DFT results

crystal & symmetry & case & theory & computed energy gap [eV] \\
\hline
MgZnHgO$_3$ & P2/m & +1% [001] uniaxial strain & B1WC & 2.1 \\
CaPdGaGe & R3m & - & DFT-LDA & 0.0 \\
rock-salt BaTe & Fm-3m & - & hybrid DFT (HSE06) & 2.4 \\
PbHg2ZnTe2S2 & Pmm2 & - & SCAN & 0.2 \\